{"compound": "Co4Ir", "space_group": "No. 139", "system": "(001) facet, 8.5 Å film", "method": "PBEsol+DMFT", "largest long-lived d-shell local moment in the paramagnetic state [μB]": 1.585, "largest instantaneous d-shell magnetic moment [μB]": 1.856, "mass enhancement m*/m": 5.609}
{"compound": "ScMnGe", "space_group": "P4/nmm", "method": "PBEsol+DMFT", "largest long-lived d-shell local moment in the paramagnetic state [μB]": 2.307, "largest instantaneous d-shell magnetic moment [μB]": 2.838}